BrO5ScZr2 [Pmmn, No. 59] | r2SCAN, of the electrons alone, at long wavelengths | birefringence: 0.165 | refractive index: 2.121
Bi2SnTe4 [R-3m, No. 166] | r2SCAN, of the electrons alone, at long wavelengths | birefringence: 0.976 | refractive index: 5.427
Cs2SrBr4 [I-42d] | r2SCAN, of the electrons alone | birefringence: 0.016 | refractive index: 1.726
defect chalcopyrite HgGa2Te4 [I-4] | r2SCAN, of the electrons alone, at long wavelengths | birefringence: 0.034 | refractive index: 3.167
lithium aluminum tetrafluoride [Cmmm, No. 65] | r2SCAN, of the electrons alone | birefringence: 0.026 | refractive index: 1.405
lead(II) tellurite [P2_1/c, No. 14] | r2SCAN, of the electrons alone, at long wavelengths | birefringence: 0.161 | refractive index: 2.213; vs experiment: PbTeO3 (plumbotellurite, α, orthorhombic): refractive index = 2.23 (at 589 nm)
LiCdSb [F-43m] | HSE06, of the electrons alone, at long wavelengths | birefringence: 0.000 | refractive index: 3.880
As4N3O6Tl [P6/mmm, No. 191] | r2SCAN, of the electrons alone, at long wavelengths | birefringence: 0.053 | refractive index: 1.926